DFT results

rev-vdW-DF2 predicts that W(110) with adsorbed W(CH3)F5 (remark: some starts fell apart, so it may be short-lived) has a d_min(W_ads-W_surf) of 2.61 Å, a nearest-neighbour C_ads–W_surf distance of 2.54 Å, a nearest-neighbour H_ads–W_surf distance of 2.05 Å, a nearest-neighbour F_ads–W_surf distance of 2.06 Å, an internal W-C bond length of the adsorbate of 2.21 Å and an internal C-H bond length of the adsorbate of 1.20 Å.